Calculated properties

WC gives a Zr_Hf center in Fe2Hf (space group Fd-3m) (doped with 25% zirconium) a density of states within about 0.4 eV of the Fermi level of 0.921 states/eV per atom, a spin polarisation near the Fermi level of -10.68 %, a net spin moment of the cell of 11.83 μB and a largest spin moment on one atom of 1.725 μB. DFT-PBE gives Zn substituting for Al (next to 4 Al, 2 Cu and 6 Ti) in Ti2CuAl3 (space group Cm) (8.33% Zn) a density of states within about 0.4 eV of the Fermi level of 0.752 states/eV per atom. DFT-PBE gives a Zn_Ni center (site 2 of 2) in CoNi4Si10 (space group Immm) (1 of 8 replaced) a density of states within about 0.4 eV of the Fermi level of 0.283 states/eV per atom. DFT (LDA) predicts that Ir2Si2TaZr (space group Pmn2_1) has a density of states within about 0.4 eV of the Fermi level of 0.475 states/eV per atom.